DFT results

crystal, symmetry, case, functional, remark, result
diamond cubic elemental silicon, -, "carbon–carbon complex (C_{Si}–C_{i}), charge -1, spin 1/2, about C2v symmetry, nucleus: Si with 4 Si at 2.34 to 2.36 Å, 3.43 Å from the atom with the most spin, mean of 4 alike", DD-PBE0 on HSE06 geometries, -, site spin magnetisation (Voronoi-cell integration) 0.028 electrons
4H-carborundum, "P63mc, hexagonal", "fluorine–vacancy complex (F_{C}–Vac_{Si}), 4H polytype, charge -2, spin 1/2, on the hexagonal site of Si and the quasi-cubic site of C, about C1 symmetry, nucleus: Si with 4 C at 1.83 to 1.91 Å, 1.83 Å from the atom with the most spin", DFT-HSE06, -, site spin magnetisation (Voronoi-cell integration) 0.007 electrons; site-projected net spin of s character (PAW sphere) -0.004 electrons; p contribution to the site's PAW-sphere spin magnetisation -0.008 electrons; d-projected spin magnetization within the atom's PAW sphere 0.010 electrons
HfO2, Pca21, "Al on Hf's site, charge 0, spin 1/2, about C1 symmetry, nucleus: Hf with 7 O at 2.01 to 2.44 Å, 2.44 Å from the atom with the most spin", r2SCAN on HSE06 geometries, "a lower, rearranged state exists; the electron may be partly the host's own", site spin magnetisation (Voronoi-cell integration) -0.008 electrons